[vdW-DF-cx] Pb2GeSn [P-4m2]: c13 = 30.87 GPa, c33 = 49.61 GPa, c44 = 19.63 GPa, VRH Poisson's ratio = 0.325, longitudinal acoustic velocity (polycrystalline average) = 2.843 km/s, transverse elastic wave velocity in the polycrystal = 1.448 km/s
[r²SCAN] PbSrSn2O6 [P4/mmm]: theoretical band gap = 2.20 eV
[SevenNet-0 (machine-learned potential)] RbNaH2O2 [Pm], -1% [001] uniaxial strain: atomic volume = 17.1 Å³/atom
[r²SCAN] InBiGaAlSb4 [Aem2]: largest Ga–ligand distance in the first coordination shell = 2.704 Å
[MACE-MPA-0 (machine-learned potential)] Al3B5N8 [P3m1] (remark: doubtful: it includes the strain energy of another functional's geometry): heat of formation = -0.61 eV/atom
[PBEsol] Pd5AlI2, sheet, +0.75% uniaxial strain in its plane, at right angles to a shortest lattice vector: density of electronic states g(E) within roughly 0.2 eV on either side of the Fermi level = 0.351 states/eV per atom, strain energy = 0.259 meV atom⁻¹, uniaxial stress (tension positive) = 0.579 N/m
[PBEsol] VSi3C4 [P3m1], lattice fixed to that of NbSi3C4: theoretical band gap = 0.00 eV
[revPBE] tetragonal YC2 [I4/mmm]: density of electronic states g(E) within roughly 0.2 eV on either side of the Fermi level = 0.263 states/eV per atom, Fermi-surface average of vF = 9.180 10⁵ m/s
[PBEsol] SnGeSi2O8 [C2], +1.6% [100] uniaxial strain: atomic volume = 15.5 Å³/atom
[PET-OMat-S (machine-learned potential)] Ge7Si5 [Cm]: atomic volume = 22.2 Å³/atom
[r²SCAN+D4] AgAl4 [P-6m2], biaxial ε∥ = -2%, (11-20) plane: density of electronic states g(E) within roughly 0.2 eV on either side of the Fermi level = 0.354 states/eV per atom
[r²SCAN] PbCdSSe [P3m1], -1% [11-20] uniaxial strain: theoretical band gap = 0.78 eV
[RPBE] Ta2O5 [Cmmm] (remark: doubtful): effective mass of electrons = 0.40 m0
[PBE] S2MoO9 [P4/mmm]: density of electronic states g(E) within roughly 0.4 eV on either side of the Fermi level = 0.340 states/eV per atom
[r²SCAN] hexagonal BN, biaxial ε∥ = -2.25%, (0001) plane: effective mass of electrons = 0.54 m0
[PBE] Ru5Co [P-3m1], +1.5% biaxial strain in the (0001) plane: density of electronic states g(E) within roughly 0.4 eV on either side of the Fermi level = 0.999 states/eV per atom, spin polarization near the Fermi level = -6.61 %, maximum local spin moment = 1.242 μ_B, strain energy = 10.69 meV atom⁻¹, mean in-plane stress (negative in compression) = 8.412 GPa